First-principles data

formula  symmetry  case  functional  remark  result
rhombohedral Sn2GeSi5  R3m  Sn_{Ge} (q = 0), 32-atom host supercell  DFT (PBE)  -  density of states within about 0.4 eV of the Fermi level 0.052 states/eV per atom
HfNb2CN2  P-3m1  Zr substituting for Nb, 25% Zr  DFT (PBE)  -  density of states within about 0.4 eV of the Fermi level 0.336 states/eV per atom
Pt3S2Se4  P3m1  neutral S vacancy (site 2 of 2), 36-atom cell  DFT-LDA  -  density of states within about 0.4 eV of the Fermi level 0.278 states/eV per atom
orthorhombic MoReS2Te2  Imm2  In_{Mo}, substitution level 1/4  DFT (PBE)  -  density of states within about 0.4 eV of the Fermi level 0.415 states/eV per atom
trigonal HfZrTiN3  P3m1  -  r2SCAN meta-GGA  -  density of states within about 0.4 eV of the Fermi level 0.337 states/eV per atom
trigonal Hf2TiCN2  P3m1  -  r2SCAN meta-GGA  -  density of states within about 0.4 eV of the Fermi level 0.289 states/eV per atom
monoclinic Na2Au2PbGe  Cm  B_{i} (q = 0), 24-atom host supercell  DFT (PBE)  -  density of states within about 0.4 eV of the Fermi level 0.267 states/eV per atom
triclinic Li2Ga2AlGe  P1  Zn_{Ga} (site 3 of 4), substitution level 1/8  DFT (PBE)  -  density of states within about 0.4 eV of the Fermi level 0.294 states/eV per atom
PtCu2Al6  P-3m1  Si substituting for Al (next to 1 Cu and 3 Pt), 4.17% Si  DFT (PBEsol)  -  density of states within about 0.4 eV of the Fermi level 0.303 states/eV per atom
trigonal SnPt3S2Se6  P3m1  -  r2SCAN+D3(BJ)  -  density of states within about 0.4 eV of the Fermi level 0.116 states/eV per atom
Mg6Cu16Si7-type Hf6Ni16Ge7  -  As_{Ge} (site 2 of 2), substitution level 1/7  DFT (PBEsol)  -  density of states within about 0.4 eV of the Fermi level 0.570 states/eV per atom
ZrV2  I41/amd  Hf substituting for Zr, under +2.4% of biaxial strain in the (001) plane, 1 in 8  r2SCAN meta-GGA  -  density of states within about 0.4 eV of the Fermi level 1.683 states/eV per atom
orthorhombic W2TiVO8  Immm  Ti_{W} (q = 0), 36-atom host supercell  DFT (PBE)  not the ground state  density of states within about 0.4 eV of the Fermi level 0.398 states/eV per atom; spin polarisation near the Fermi level 31.89 %; net spin moment of the cell 7.628 μB; largest spin moment on one atom 1.520 μB
Ti2InN3  P-3m1  neutral In-on-Ti antisite, 24-atom cell  DFT (PBE)  -  density of states within about 0.4 eV of the Fermi level 0.277 states/eV per atom
trigonal MoSiC2  P3m1  V_{Si} (q = 0) (site 1 of 2), 32-atom host supercell  DFT (PBE)  -  density of states within about 0.4 eV of the Fermi level 0.476 states/eV per atom
TaMoSSe3  P3m1  As substituting for Se (site 2 of 3), under +1% of biaxial strain in the (0001) plane, 8.33% As  PBE+SOC  -  density of states within about 0.4 eV of the Fermi level 0.390 states/eV per atom
orthorhombic HfRu2IrO8  Pmmm  -  DFT (PBE)  -  density of states within about 0.4 eV of the Fermi level 0.567 states/eV per atom
V6O7F5  Amm2  -  DFT (PBEsol)  -  density of states within about 0.4 eV of the Fermi level 0.516 states/eV per atom; spin polarisation near the Fermi level 95.06 %; largest spin moment on one atom 1.563 μB
rhombohedral BaGe3  R-3m  -  DFT-LDA  doubtful  density of states within about 0.4 eV of the Fermi level 0.425 states/eV per atom
tetragonal Ta3Hf2C5  I4/mmm  -  PBEsol+SOC  -  density of states within about 0.4 eV of the Fermi level 0.285 states/eV per atom
Fe6PtNi  Fm-3m  neutral Pt vacancy, 32-atom cell  r2SCAN meta-GGA  -  density of states within about 0.4 eV of the Fermi level 0.902 states/eV per atom; spin polarisation near the Fermi level -70.96 %; net spin moment of the cell 73.53 μB; largest spin moment on one atom 2.989 μB
hexagonal Ti4InAlC2  P-6m2  -  DFT (PBEsol)  -  density of states within about 0.4 eV of the Fermi level 0.392 states/eV per atom
monoclinic La3Ag4Sn4  C2/m  Sr_{La} (6-fold site), substitution level 1/9  DFT (PBEsol)  -  density of states within about 0.4 eV of the Fermi level 0.321 states/eV per atom
Si5C4Ge  Cm  N substituting for C (site 4 of 4), 12.5% N  r2SCAN meta-GGA  -  density of states within about 0.4 eV of the Fermi level 0.129 states/eV per atom